Simulation summary

Formula; Case; Method; Remark; Log10 of the reaction probability per collision from the gas (300 °C, if the layer doesn't block it)
dissociation of adsorbed IrH(PF₃)₄ into adsorbed Ir(PF₃)₄ and H on CO-precovered Ir(111) (5.6 CO per nm²); supercell area of 1.61 nm²; harmonic transition-state theory on r2SCAN+rVV10//rev-vdW-DF2; "the same calculation in rev-vdW-DF2 missed its lab check on clean surfaces' barriers; the barrier may be too high, as the path starts above the reactants' lowest state; may be too fast, as any rise to the separated fragments isn't counted"; -5.9
N₂H₄(ads) → 2 NH₂(ads) on Ru(0001) with 5.9 preadsorbed Cl atoms per nm²; supercell area of 1.02 nm²; harmonic transition-state theory on RPBE//rev-vdW-DF2; any barrier to entering the layer is left out; -1.3